Relaxed structures from a DFT study of Sc on Ga's site at the threading screw (c-type) dislocation in GaN (P63mc)

They can include metastable forms and reference structures, such as a clean host or a free molecule. Learned potentials proposed many of the starting structures, and made any amorphous part.

The defect in the dipole's cell (Ga335N336Sc), relaxed in r2SCAN:
672
Lattice="17.5781 -19.2567 2.5678 20.6375 19.2567 -2.5087 0 0 10.3674" pbc="T T T"
N 15.379 13.302 -1.39
N 16.966 10.536 -1.338
N 23.312 10.563 -1.304
N 24.895 13.328 -1.292
N 20.138 10.554 -1.243
N 18.545 13.314 -1.188
N 21.721 13.324 -1.161
N 23.292 16.092 -0.991
Ga 13.75 8.7 -0.916
Ga 26.521 8.728 -0.889
N 20.114 16.084 -0.947
Ga 15.346 11.454 -0.799
Ga 15.344 5.951 -0.657
Ga 24.921 5.988 -0.677
Ga 16.941 8.704 -0.682
Ga 23.329 8.728 -0.667
Ga 24.925 11.476 -0.733
Ga 20.135 8.719 -0.597
Ga 18.535 11.461 -0.618
Ga 21.731 11.471 -0.597
Ga 16.933 14.209 -0.572
Ga 18.54 5.965 -0.508
Ga 21.731 5.98 -0.511
Ga 20.126 14.213 -0.46
Ga 23.321 14.221 -0.51
N 4.249 3.236 -0.252
Ga 16.952 3.215 -0.325
Ga 20.142 3.227 -0.276
Ga 23.323 3.246 -0.341
Ga 18.515 16.955 -0.24
Ga 21.703 16.963 -0.225
Ga 12.197 0.463 0.021
Ga 15.384 0.469 -0.007
Ga 18.567 0.473 0.007
Ga 21.737 0.486 0.017
Ga 24.879 0.52 -0.004
N 32.808 3.207 0.001
N 7.495 3.229 0.058
N 9.263 0.388 0.234
Ga 2.632 2.285 0.23
Ga 23.386 -2.258 0.387
Ga 5.829 2.284 0.352
Ga 34.456 2.256 0.382
N 28.251 -3.167 0.489
Ga 13.824 -2.28 0.483
N 9.053 5.95 0.502
N 31.228 5.961 0.473
Ga 26.565 -2.234 0.622
Ga 31.252 2.235 0.644
N 29.58 3.204 0.641
N 10.62 8.705 0.696
N 29.655 8.728 0.734
Ga 24.983 -5.013 0.786
N 8.948 -3.147 0.775
N 10.738 3.214 0.807
Ga 32.868 5.011 0.848
N 7.429 -5.926 0.918
Ga 12.242 -5.023 0.907
Ga 10.633 -2.244 0.938
Ga 9.05 2.384 0.872
Ga 7.394 5.031 0.872
N 28.065 5.962 0.928
N 12.221 5.945 0.972
N 13.793 8.698 1.04
Ga 10.647 -7.771 1.14
Ga 26.572 -7.78 1.082
N 31.378 -3.165 1.148
Ga 8.987 7.779 1.15
N 26.486 8.73 1.067
Ga 28.152 -4.997 1.19
N 15.391 11.442 1.154
N 24.899 11.496 1.222
N 5.813 -3.165 1.314
N 26.495 3.175 1.34
Ga 29.712 5.015 1.31
N 15.371 5.922 1.3
N 24.903 5.956 1.278
N 16.964 8.688 1.272
N 23.314 8.722 1.287
N 18.553 11.465 1.335
Ga 29.741 -7.788 1.447
Ga 9.062 -4.985 1.362
N 13.8 3.138 1.439
Ga 10.582 5.024 1.39
N 18.551 5.935 1.447
N 21.729 5.949 1.443
N 20.138 8.708 1.356
N 21.725 11.481 1.356
N 16.976 14.226 1.382
N 23.309 14.252 1.445
Ga 7.476 -7.772 1.497
N 34.517 -3.169 1.519
Ga 29.734 -2.202 1.538
Ga 12.163 7.787 1.537
Ga 28.115 7.8 1.543
N 20.138 14.236 1.494
N 16.971 3.167 1.632
N 23.332 3.185 1.615
Ga 13.757 10.537 1.647
Ga 31.327 -5.034 1.685
N 7.163 -0.373 1.662
N 28.247 0.359 1.723
N 20.153 3.181 1.68
Ga 26.523 10.564 1.714
N 18.547 16.992 1.713
N 21.713 17 1.729
Ga 5.876 -5.032 1.783
N 4.164 -0.392 1.805
Ga 28.126 2.295 1.841
Ga 26.529 5.056 1.815
Ga 15.346 7.783 1.84
Ga 24.93 7.811 1.847
Ga 15.369 13.256 1.841
Ga 7.397 -2.254 1.888
N 1.022 -0.411 1.853
N 32.872 -0.376 1.87
N 36.064 -0.413 1.922
N 15.413 0.396 1.949
Ga 13.751 5.028 1.869
Ga 16.95 10.527 1.893
Ga 23.333 10.56 1.926
Ga 24.929 13.317 1.935
N 12.25 0.29 1.976
N 18.588 0.421 1.962
N 21.774 0.428 1.974
N 24.977 0.417 1.96
Ga 18.544 7.792 1.997
Ga 21.737 7.806 2.001
Ga 20.139 10.548 1.988
Ga 18.542 13.288 2.041
N 29.535 -0.282 2.053
Ga 12.229 2.219 2.055
Ga 16.949 5.043 2.098
Ga 23.337 5.062 2.084
Ga 21.733 13.302 2.068
N 18.61 -16.027 2.249
Ga 4.249 -2.281 2.187
Ga 32.9 -2.294 2.153
N 2.62 2.348 2.186
Ga 20.144 5.053 2.163
Ga 23.322 16.056 2.236
N 15.394 -16.036 2.304
N 17.016 -2.335 2.28
N 20.209 -2.323 2.264
N 23.416 -2.318 2.346
Ga 8.805 0.342 2.308
Ga 15.38 2.289 2.318
Ga 24.939 2.317 2.285
N 34.441 2.337 2.342
N 5.807 2.376 2.301
Ga 20.127 16.041 2.28
N 13.835 -2.36 2.434
Ga 18.563 2.302 2.398
Ga 21.751 2.312 2.398
N 16.999 -13.298 2.5
N 20.213 -13.291 2.508
N 18.614 -5.069 2.483
N 21.817 -5.057 2.534
N 18.608 -10.558 2.626
N 20.219 -7.804 2.638
N 15.415 -5.078 2.583
N 26.649 -2.336 2.601
Ga 2.6 0.459 2.588
Ga 5.717 0.471 2.583
N 31.23 2.42 2.635
N 13.786 -13.298 2.652
N 23.426 -13.29 2.69
N 15.399 -10.558 2.678
N 21.818 -10.548 2.678
N 17.005 -7.812 2.652
N 25.013 -5.046 2.742
Ga 17.005 -0.451 2.701
Ga 20.183 -0.442 2.705
Ga 23.372 -0.427 2.734
Ga 34.478 0.437 2.689
Ga 37.653 0.449 2.666
Ga 31.361 0.542 2.69
Ga 17.014 -16.978 2.8
N 13.806 -7.817 2.791
N 23.421 -7.797 2.754
Ga 13.845 -0.458 2.753
Ga 26.578 -0.424 2.758
N 8.965 2.269 2.828
N 7.424 5.059 2.825
N 32.845 5.073 2.804
N 25.018 -10.55 2.916
N 12.197 -10.542 2.908
N 12.231 -5.092 2.859
N 10.679 -2.423 2.898
N 26.606 -7.796 3.038
Ga 18.617 -3.199 2.979
Ga 21.806 -3.184 3.016
Ga 4.204 3.207 2.974
Ga 15.414 -14.235 3.122
Ga 18.607 -14.225 3.058
Ga 21.796 -14.225 3.145
N 10.607 -7.773 3.097
N 28.204 -5.06 3.148
Ga 15.442 -3.208 3.066
Ga 10.716 -0.536 3.107
N 9.034 7.767 3.108
Ga 17.008 -11.481 3.234
Ga 20.209 -11.474 3.238
Ga 17.026 -5.953 3.204
Ga 20.212 -5.942 3.183
Ga 25.004 -3.163 3.193
Ga 32.872 3.193 3.223
Ga 15.42 -8.727 3.338
Ga 18.614 -8.714 3.268
Ga 21.808 -8.71 3.32
Ga 23.394 -5.939 3.312
N 9.01 -4.993 3.322
Ga 7.378 3.178 3.27
N 29.631 5.031 3.271
Ga 13.824 -11.476 3.385
Ga 23.387 -11.469 3.401
N 29.787 -7.797 3.404
Ga 13.852 -5.976 3.383
Ga 12.302 -3.241 3.364
N 10.628 4.971 3.352
Ga 24.98 -8.71 3.537
N 7.432 -7.756 3.454
N 29.933 -2.482 3.481
N 12.206 7.753 3.495
N 28.067 7.794 3.5
Ga 12.235 -8.709 3.567
Ga 26.56 -5.949 3.608
N 31.417 -5.087 3.634
N 13.792 10.53 3.603
Ga 10.649 -11.472 3.679
Ga 10.655 -5.936 3.725
N 5.845 -4.982 3.742
Ga 28.194 -3.232 3.713
Ga 8.98 5.925 3.726
Ga 31.288 5.941 3.698
N 26.487 10.564 3.67
N 7.429 -2.174 3.846
N 27.954 2.253 3.796
N 13.796 4.987 3.826
N 26.461 5.043 3.769
N 15.377 7.765 3.795
N 24.895 7.804 3.801
N 16.966 10.536 3.846
N 15.379 13.302 3.793
Ga 9.062 -8.698 3.899
Ga 28.152 -8.713 3.87
Ga 29.627 3.21 3.879
Ga 10.574 8.7 3.923
N 20.138 10.554 3.941
N 23.313 10.563 3.88
N 24.896 13.328 3.891
Ga 29.75 -5.968 4.035
Ga 9.08 -3.167 3.979
N 12.242 2.178 3.999
Ga 10.566 3.138 4
N 23.304 5.042 4.037
N 18.553 7.781 3.95
N 21.725 7.797 3.954
Ga 29.702 8.718 3.961
N 18.545 13.314 3.995
N 21.721 13.324 4.023
Ga 7.478 -5.932 4.145
N 32.986 -2.267 4.101
N 4.255 -2.235 4.142
Ga 29.726 -0.703 4.128
N 16.966 5.014 4.052
N 20.139 5.03 4.116
N 24.872 2.286 4.235
Ga 12.154 5.933 4.199
Ga 28.106 5.971 4.157
N 20.114 16.084 4.236
N 23.292 16.093 4.192
N 15.383 2.249 4.272
Ga 13.75 8.7 4.268
Ga 26.521 8.728 4.295
Ga 31.391 -3.306 4.399
N 18.558 2.268 4.352
N 21.727 2.279 4.351
Ga 15.346 11.454 4.385
Ga 5.896 -3.177 4.539
N 2.644 0.497 4.54
N 5.85 0.531 4.515
Ga 15.344 5.951 4.526
Ga 24.921 5.988 4.506
Ga 16.941 8.704 4.501
Ga 23.329 8.728 4.516
Ga 24.925 11.476 4.451
N 31.306 0.408 4.645
N 34.491 0.476 4.642
N 37.671 0.487 4.62
Ga 26.504 3.256 4.567
Ga 20.135 8.719 4.586
Ga 18.535 11.461 4.566
Ga 21.731 11.471 4.587
Ga 16.933 14.21 4.612
Ga 34.521 -3.23 4.746
N 13.776 -0.506 4.709
N 16.977 -0.487 4.655
N 20.159 -0.478 4.658
N 23.315 -0.473 4.686
N 26.4 -0.476 4.717
Ga 13.743 3.201 4.661
Ga 18.54 5.965 4.676
Ga 21.732 5.98 4.673
Ga 20.126 14.213 4.724
Ga 23.321 14.221 4.674
N 17.004 -16.921 4.757
Ga 23.323 3.246 4.842
N 18.602 -3.222 4.934
Ga 7.508 -0.406 4.901
Ga 28.008 0.511 4.927
N 4.253 3.229 4.931
Ga 16.952 3.215 4.858
Ga 20.142 3.228 4.908
Ga 18.515 16.956 4.944
N 18.604 -14.179 5.013
N 15.392 -3.227 5.022
N 21.81 -3.214 4.972
Ga 4.258 -0.452 5.038
Ga 21.703 16.964 4.959
N 15.4 -14.189 5.077
N 21.806 -14.173 5.098
N 20.218 -5.948 5.133
Ga 1.055 -0.464 5.081
Ga 32.889 -0.508 5.082
Ga 36.083 -0.478 5.147
N 10.465 -0.407 5.088
N 16.995 -11.456 5.184
N 20.221 -11.449 5.187
N 18.612 -8.705 5.245
N 17.004 -5.954 5.154
N 25.021 -3.213 5.153
Ga 12.196 0.463 5.204
Ga 15.384 0.469 5.177
Ga 18.567 0.473 5.19
Ga 21.737 0.487 5.201
Ga 24.879 0.52 5.179
N 7.496 3.228 5.242
N 32.807 3.205 5.185
N 13.801 -11.449 5.341
N 15.39 -8.715 5.287
N 21.833 -8.71 5.269
N 13.796 -5.964 5.339
N 23.424 -5.96 5.269
N 12.167 -3.206 5.327
N 23.415 -11.451 5.356
N 9.264 0.387 5.418
Ga 2.634 2.283 5.413
Ga 15.413 -16.068 5.529
Ga 18.601 -16.055 5.477
N 12.193 -8.706 5.523
N 25.025 -8.717 5.493
Ga 17.007 -2.281 5.507
Ga 20.197 -2.274 5.491
Ga 5.831 2.279 5.536
N 10.605 -11.467 5.636
N 26.624 -5.954 5.567
Ga 23.386 -2.257 5.57
Ga 34.453 2.252 5.566
Ga 17.007 -13.314 5.73
Ga 20.199 -13.306 5.738
N 10.59 -5.936 5.684
Ga 18.612 -5.03 5.717
N 28.251 -3.168 5.673
Ga 13.823 -2.28 5.665
N 9.054 5.95 5.685
N 31.226 5.96 5.656
Ga 18.607 -10.58 5.816
N 28.202 -8.727 5.827
Ga 16.989 -7.777 5.842
Ga 20.236 -7.77 5.828
Ga 15.421 -5.031 5.815
Ga 21.805 -5.018 5.765
Ga 26.565 -2.235 5.806
Ga 31.251 2.234 5.828
N 29.579 3.204 5.825
Ga 13.829 -13.308 5.878
Ga 23.379 -13.304 5.916
Ga 15.42 -10.553 5.913
Ga 21.797 -10.545 5.913
N 9.018 -8.702 5.856
N 10.622 8.705 5.88
N 29.654 8.728 5.918
Ga 13.825 -7.794 6.024
Ga 23.4 -7.784 5.985
N 29.793 -5.952 5.992
Ga 24.984 -5.013 5.97
N 8.948 -3.147 5.959
N 10.739 3.215 5.991
Ga 32.866 5.01 6.032
Ga 24.982 -10.553 6.143
Ga 12.235 -10.549 6.134
N 7.429 -5.926 6.102
Ga 12.242 -5.023 6.091
Ga 10.634 -2.244 6.121
Ga 9.052 2.384 6.056
Ga 7.396 5.03 6.056
N 28.065 5.962 6.112
N 12.222 5.946 6.156
N 13.793 8.698 6.223
Ga 10.647 -7.772 6.323
Ga 26.573 -7.781 6.265
N 31.378 -3.165 6.332
Ga 8.988 7.778 6.333
N 26.485 8.73 6.25
N 15.392 11.442 6.338
Ga 28.152 -4.997 6.374
N 24.899 11.496 6.406
Ga 9.062 -4.986 6.545
N 5.813 -3.165 6.498
N 26.495 3.176 6.524
Ga 29.711 5.015 6.494
N 15.371 5.922 6.483
N 24.903 5.956 6.461
N 16.964 8.689 6.455
N 20.138 8.708 6.54
N 23.313 8.722 6.47
N 18.553 11.466 6.519
N 21.725 11.481 6.54
Ga 29.741 -7.788 6.631
N 13.799 3.139 6.622
Ga 10.583 5.024 6.574
N 18.551 5.935 6.631
N 21.729 5.95 6.627
N 16.976 14.226 6.566
N 23.309 14.252 6.628
Ga 7.476 -7.772 6.68
N 34.517 -3.169 6.703
Ga 29.734 -2.202 6.722
Ga 12.164 7.787 6.721
Ga 28.114 7.8 6.727
N 20.138 14.237 6.677
N 7.162 -0.372 6.846
N 16.971 3.168 6.815
N 23.332 3.186 6.799
Ga 13.758 10.537 6.831
Ga 31.327 -5.034 6.869
N 28.246 0.36 6.907
N 20.153 3.182 6.864
Ga 26.521 10.564 6.898
N 18.547 16.993 6.897
N 21.713 17.001 6.913
Ga 5.876 -5.032 6.967
N 1.022 -0.41 7.036
N 4.163 -0.392 6.988
Ga 28.126 2.296 7.025
Ga 26.529 5.056 6.998
Ga 15.347 7.783 7.024
Ga 24.93 7.811 7.031
Ga 15.37 13.256 7.025
Ga 7.396 -2.254 7.072
N 32.872 -0.375 7.054
N 36.064 -0.412 7.105
N 15.412 0.398 7.133
N 18.588 0.422 7.146
N 24.979 0.42 7.143
Ga 13.751 5.028 7.053
Ga 16.951 10.528 7.076
Ga 23.333 10.56 7.11
Ga 24.928 13.318 7.119
N 29.535 -0.281 7.236
N 12.248 0.293 7.159
N 21.775 0.429 7.158
Ga 12.228 2.221 7.237
Ga 18.544 7.792 7.181
Ga 21.737 7.806 7.185
Ga 20.139 10.548 7.171
Ga 18.542 13.288 7.224
Ga 32.9 -2.294 7.337
Ga 16.949 5.043 7.282
Ga 20.144 5.053 7.347
Ga 23.337 5.062 7.268
Ga 21.733 13.302 7.252
N 18.61 -16.032 7.432
Ga 4.248 -2.281 7.37
N 20.21 -2.32 7.447
N 2.62 2.349 7.37
Ga 23.322 16.057 7.419
N 15.391 -16.043 7.487
N 17.016 -2.332 7.462
N 23.421 -2.31 7.529
Ga 8.804 0.343 7.493
Ga 15.38 2.29 7.502
Ga 24.94 2.318 7.468
N 34.441 2.338 7.526
N 5.806 2.378 7.485
Ga 20.127 16.041 7.464
N 13.83 -2.352 7.616
Ga 18.563 2.303 7.582
Ga 21.751 2.313 7.581
N 16.988 -13.321 7.683
N 20.224 -13.314 7.692
N 18.614 -5.069 7.672
N 21.833 -5.034 7.718
N 13.785 -13.3 7.835
N 18.606 -10.67 7.753
N 16.907 -7.759 7.78
N 20.32 -7.747 7.764
N 15.4 -5.055 7.767
N 26.651 -2.334 7.784
Ga 2.6 0.46 7.772
Ga 5.717 0.472 7.767
Ga 37.653 0.45 7.85
N 31.23 2.421 7.819
N 23.428 -13.292 7.874
N 15.4 -10.558 7.869
N 21.816 -10.547 7.87
N 23.447 -7.795 7.94
N 25.019 -5.043 7.925
Ga 13.843 -0.453 7.937
Ga 17.005 -0.449 7.884
Ga 20.182 -0.44 7.888
Ga 23.374 -0.423 7.917
Ga 26.579 -0.422 7.941
Ga 34.478 0.438 7.873
Ga 31.362 0.542 7.874
Ga 17.013 -16.98 7.984
N 13.781 -7.815 7.978
N 12.225 -5.088 8.043
N 8.964 2.27 8.011
N 7.424 5.06 8.009
N 32.845 5.074 7.987
N 25.02 -10.551 8.1
N 12.195 -10.543 8.091
N 10.677 -2.421 8.081
Ga 18.607 -14.232 8.239
N 26.615 -7.795 8.221
Ga 18.616 -3.196 8.162
Ga 21.812 -3.17 8.202
Ga 4.203 3.209 8.159
Ga 15.406 -14.247 8.308
Ga 21.803 -14.236 8.33
N 10.598 -7.772 8.28
N 28.206 -5.058 8.332
Ga 15.437 -3.194 8.252
Ga 10.716 -0.535 8.29
N 9.034 7.767 8.292
Ga 17.003 -11.511 8.417
Ga 20.213 -11.503 8.42
Sc 18.617 -8.716 8.395
Ga 17.003 -5.935 8.385
Ga 20.236 -5.922 8.364
Ga 25.006 -3.16 8.376
Ga 32.872 3.194 8.407
Ga 15.394 -8.716 8.523
Ga 21.835 -8.697 8.505
Ga 23.401 -5.935 8.494
N 9.008 -4.992 8.506
Ga 12.3 -3.239 8.547
Ga 7.378 3.179 8.454
N 10.628 4.972 8.536
N 29.631 5.031 8.455
Ga 13.822 -11.478 8.568
Ga 23.389 -11.47 8.584
N 7.43 -7.755 8.638
N 29.79 -7.797 8.588
Ga 13.846 -5.972 8.565
Ga 24.993 -8.711 8.724
N 29.934 -2.481 8.665
N 12.205 7.753 8.679
N 28.067 7.794 8.684
Ga 12.223 -8.709 8.753
Ga 26.563 -5.948 8.792
N 31.418 -5.087 8.818
N 13.792 10.53 8.787
Ga 10.647 -11.473 8.862
Ga 10.652 -5.935 8.909
N 5.844 -4.981 8.925
Ga 28.195 -3.231 8.897
Ga 8.98 5.926 8.91
Ga 31.288 5.942 8.882
N 26.487 10.564 8.854
N 7.428 -2.173 9.03
N 27.954 2.253 8.979
N 13.796 4.987 9.01
N 26.461 5.043 8.953
N 15.377 7.765 8.979
N 24.895 7.804 8.985
Ga 9.058 -8.698 9.084
Ga 28.156 -8.713 9.054
Ga 29.627 3.21 9.062
N 18.553 7.781 9.134
N 21.725 7.797 9.138
Ga 10.574 8.7 9.107
Ga 29.702 8.718 9.144
Ga 29.751 -5.967 9.219
Ga 9.079 -3.166 9.163
N 12.242 2.178 9.183
Ga 10.566 3.138 9.184
N 16.967 5.014 9.236
N 23.304 5.041 9.221
Ga 7.477 -5.931 9.329
N 32.986 -2.266 9.285
N 4.254 -2.234 9.326
Ga 29.726 -0.703 9.312
N 20.139 5.029 9.3
Ga 28.106 5.971 9.341
N 24.872 2.286 9.419
Ga 12.154 5.932 9.383
N 15.383 2.249 9.456
N 18.558 2.268 9.536
N 21.726 2.279 9.535
Ga 31.391 -3.306 9.583
Ga 5.896 -3.177 9.723
N 2.644 0.499 9.724
N 5.848 0.533 9.7
N 16.977 -0.488 9.839
N 20.158 -0.479 9.842
N 31.307 0.409 9.829
N 34.492 0.479 9.826
N 37.671 0.489 9.804
Ga 13.743 3.201 9.845
Ga 26.504 3.256 9.751
N 17.004 -16.92 9.941
Ga 34.522 -3.229 9.929
N 13.776 -0.506 9.893
N 23.315 -0.473 9.87
N 26.4 -0.475 9.901
N 18.601 -3.223 10.117
Ga 7.506 -0.405 10.085
Ga 28.009 0.512 10.11
N 18.604 -14.178 10.194
N 15.392 -3.226 10.208
N 21.809 -3.214 10.159
Ga 4.257 -0.451 10.222
N 15.401 -14.187 10.263
N 21.805 -14.17 10.283
N 17.003 -5.965 10.343
N 20.217 -5.96 10.323
N 25.021 -3.212 10.337
Ga 1.055 -0.463 10.265
Ga 32.89 -0.506 10.266
Ga 36.084 -0.477 10.331
N 10.465 -0.405 10.271
N 17.006 -11.449 10.374
N 20.209 -11.442 10.376
N 13.801 -11.448 10.523
N 23.415 -11.449 10.538
N 15.401 -8.705 10.48
N 18.61 -8.703 10.469
N 21.821 -8.701 10.463
N 13.795 -5.962 10.522
N 23.425 -5.958 10.452
N 12.167 -3.205 10.511
Ga 15.414 -16.066 10.715
Ga 18.601 -16.054 10.66
N 12.194 -8.705 10.709
N 25.023 -8.716 10.68
Ga 17.008 -2.281 10.692
Ga 20.196 -2.275 10.675
N 10.605 -11.467 10.82
N 26.624 -5.954 10.751
Ga 17.009 -13.31 10.913
Ga 20.196 -13.302 10.921
N 10.59 -5.936 10.868
Ga 18.612 -5.033 10.896
Ga 21.803 -5.022 10.948
Ga 18.607 -10.553 11.04
N 9.018 -8.701 11.04
N 28.202 -8.726 11.012
Ga 15.423 -5.034 10.997
Ga 13.829 -13.306 11.062
Ga 23.379 -13.303 11.1
Ga 15.421 -10.551 11.092
Ga 21.796 -10.543 11.092
Ga 17.011 -7.788 11.066
Ga 20.213 -7.782 11.052
Ga 13.826 -7.791 11.207
Ga 23.398 -7.782 11.168
N 29.793 -5.952 11.176
Ga 24.981 -10.553 11.328
Ga 12.236 -10.549 11.319
